ScRh4In3 (space group I4/mmm)
functional: DFT (LDA)
net magnetization: 0.0 μB/atom

Pt$_3$Ti(SO$_4$)$_4$ (space group P1, no. 1)
functional: DFT (r2SCAN)
net magnetization: 0.0 μB/atom

Ba2CuO3 (space group Immm)
functional: DFT (r2SCAN)
net magnetization: 0.0 μB/atom

CaSn$_2$O$_5$ (space group Cmcm, no. 63)
functional: DFT (r2SCAN)
net magnetization: 0.0 μB/atom

PtAg$_3$ (space group Pm$\bar{3}$m, no. 221)
functional: DFT (r2SCAN)
net magnetization: 0.0 μB/atom

Ga$_{15}$Sn$_8$NbO$_{32}$ (space group P1, no. 1)
functional: DFT (r2SCAN)
net magnetization: 0.0 μB/atom

Ba2YTaO6 (space group I4/m)
functional: DFT (r2SCAN)
net magnetization: 0.0 μB/atom

Tb$_2$PdGe$_2$ (space group C2/m, no. 12)
functional: r2SCAN+rVV10
remark: 4f moments left out
net magnetization: 0.1 μB/atom

SrAg$_2$ (space group Imma, no. 74)
functional: DFT (r2SCAN)
net magnetization: 0.0 μB/atom

MgHg4Te5 (space group Cmc21)
functional: r2SCAN+rVV10
net magnetization: 0.0 μB/atom

CaCd$_2$P$_2$ (space group P$\bar{3}$m1, no. 164)
functional: hybrid DFT (HSE06)
net magnetization: 0.0 μB/atom

Fe5Ir (space group Cmmm)
functional: DFT (r2SCAN)
net magnetization: 2.4 μB/atom

Ta$_2$Ni$_3$Si (space group P6$_3$/mmc, no. 194)
functional: DFT (r2SCAN)
net magnetization: 0.5 μB/atom

SrAl$_2$Sb$_2$O$_7$ (space group R$\bar{3}$, no. 148)
functional: r2SCAN+rVV10
net magnetization: 0.0 μB/atom

Pd$_{15}$PtSn$_4$ (space group P4/mmm, no. 123)
functional: DFT (r2SCAN)
net magnetization: 0.0 μB/atom

CrWO$_4$ (space group C2/m, no. 12)
functional: DFT (r2SCAN)
net magnetization: 0.0 μB/atom